Task: estimate the TM result for PbSiCSn (R3m).
Answer: density of states within about 0.2 eV of the Fermi energy 0.289 states/eV per atom and Fermi-surface average of v$_{F}$ 8.903 10⁵ m/s

Task: estimate the GGA-PBEsol result for RbCdP (P4/nmm).
Answer: calculated VBM–CBM gap 0.47 eV